Computed values

compound & symmetry & functional & remark & result \\
\hline
Ag$_2$IrY$_8$ & C2/m & DFT-r2SCAN & - & resistivity times mean free path along worst axis 45.2 ×10⁻¹⁶ Ω m²; spin polarisation of current 24 % \\
YbAlB4 & Pbam & DFT-r2SCAN & - & interband ε2 (0.5 eV) 51; interband ε2 (0.75 eV) 28; interband ε2 (1 eV) 41; interband ε2 (1.25 eV) 25; interband ε2 (1.5 eV) 15; interband ε2 (2 eV) 11 \\
Ca$_2$Te$_2$O$_7$ & Cm & DFT-r2SCAN & elastically unstable & elastic constant (C46) 29.1 GPa \\
CrTaB$_3$ & Cmcm & DFT-r2SCAN & metallic, and in good metals electrons carry most of the heat & bulk over shear modulus 1.14; longitudinal sound speed 7.60 km/s; transverse sound speed 4.83 km/s; mean sound speed 5.31 km/s; Debye temperature 760 K; minimum lattice thermal conductivity 2.2 W/(m K) \\
CH$_5$FO$_4$PSc & P2$_1$2$_1$2$_1$ & r²SCAN+rVV10 & - & shear modulus 27.6 GPa; Young's modulus 59.8 GPa; Poisson ratio 0.08; density 2.29 g/cm³; hydrostatic bulk modulus 23.1 GPa; universal anisotropy index 1.3 \\
Cu$_2$LiPSe$_4$ & I$\bar{4}$2m & r²SCAN shifted to the HSE06 gap & - & refractive index at 589 nm (across c) 3.30; refractive index at 589 nm (along c) 3.66 \\
Ga$_4$InZn$_2$ & Immm & DFT-r2SCAN & - & quadrupole coupling size (In) 63.4 MHz; highest NQR line (In) 9.87 MHz; field gradient Vzz (Ga) 4.69 ×10²¹ V/m²; field gradient's asymmetry (Ga) 0.03; quadrupole coupling size (Ga) 19.4 MHz; highest NQR line (Ga) 9.69 MHz \\
Cu$_4$Ni$_2$Zr$_3$ & P$\bar{6}$2m & DFT-r2SCAN & - & states at the Fermi level per eV per atom of its element (Zr 4d) 0.92; states at the Fermi level per eV per atom of its element (Ni 3d) 0.27; states at the Fermi level per eV per atom of its element (Cu 3d) 0.087 \\
Sc$_6$SiSe$_3$S$_2$ & C2/m & DFT-r2SCAN & - & elastic constant (C44) 71.3 GPa; elastic constant (C55) 71.6 GPa; elastic constant (C66) 57.6 GPa; elastic constant (C15) -20.2 GPa; elastic constant (C25) 20.0 GPa; elastic constant (C35) -0.3 GPa \\
Sr3Pd2P3 & Cmcm & DFT-r2SCAN & - & absorption of a small sphere in water (400 to 700 nm) 13 μm²/μm³; absorption of a small sphere in water (700 to 1350 nm) 6.9 μm²/μm³ \\
HfLa$_4$As$_5$ & I4 & r²SCAN+rVV10 & - & interband ε2 (0.5 eV) 7.5; interband ε2 (0.75 eV) 2.5; interband ε2 (1 eV) 0.95; interband ε2 (1.25 eV) 2.1; interband ε2 (1.5 eV) 6.8; interband ε2 (2 eV) 9.7 \\
Sr$_2$N & P$\bar{3}$m1 & r²SCAN+rVV10 & - & quadrupole coupling size (N) 0.386 MHz; highest NQR line (N) 0.289 MHz \\
Sm2Si2O7 & P21/c & DFT-r2SCAN & - & hole mass (at 18° from a) 2.4 m_e; hole mass (at 18° from the normal to the ab plane) 5.9 m_e; hole mass (along b) 7.1 m_e \\
InSnVF6 & P1 & r²SCAN+U+rVV10 & - & electrons per atom (filled shells, In 5s) 1.8; band centre from the valence band top (filled shells, In 5s) -1.24 eV; electrons per atom (filled shells, In 5p) 0.5; band centre from the valence band top (filled shells, In 5p) -4.41 eV; electrons per atom (filled shells, Sn 5s) 1.7; band centre from the valence band top (filled shells, Sn 5s) -4.27 eV \\
Al$_{12}$WMg$_{16}$ & R3m & DFT-r2SCAN & - & mean Bader charge (Mg) 1.41 e; mean Bader charge (W) -2.60 e; mean Bader charge (Al) -1.66 e \\
PaInBa$_2$O$_6$ & Fm$\bar{3}$m & DFT-r2SCAN & - & energy of formation -3.14 eV per atom \\
CuFeSb$_4$ & P2/m & DFT-r2SCAN & - & computed band gap with spin-orbit coupling 0.00 eV \\
Mg8RuPt2 & Immm & DFT-r2SCAN & - & unscreened plasma energy of free electrons 4.60 eV; least unscreened plasma energy over polarisations 3.46 eV; lowest plasmon 12.92 eV; plasmonic quality −ε1/ε2 at 633 nm 0.22; sunlight absorbed by an opaque piece 38 %; daylight through a 10 nm film 24 % \\
Ag$_3$Mg$_2$Sr & P6/mmm & DFT-r2SCAN & - & elastic constant (C11) 81.0 GPa; elastic constant (C12) 33.7 GPa; elastic constant (C13) 35.7 GPa; elastic constant (C33) 92.6 GPa; elastic constant (C44) 24.6 GPa \\
PdNiSr$_2$O$_5$ & Cmc2$_1$ & r²SCAN+U & - & electron density of states mass 3.3 m_e; effective density of conduction states at 300 K 1.5e+20 per cm³; distance to the next conduction band of its spin 0.26 eV; hole mass 3.1 m_e; hole density of states mass 3.4 m_e; effective density of valence states at 300 K 1.6e+20 per cm³ \\
Sc2Pd2Si3 & Cmcm & DFT-r2SCAN & - & bulk modulus 138 GPa \\
SrPoO$_3$ & P2$_1$/c & DFT-r2SCAN & - & mean Bader charge (Sr) 1.64 e; mean Bader charge (Po) 2.21 e; mean Bader charge (O) -1.28 e \\
NiCo$_2$MgC & P4/mmm & DFT-r2SCAN & - & colour CIELAB (L*) 78; colour CIELAB (a*) 0.00; colour CIELAB (b*) 8; colour CIELAB (C*) 8 \\
C$_{20}$H$_{16}$N$_{14}$Ni & P$\bar{1}$ & DFT-HSE06 & - & computed band gap 3.61 eV \\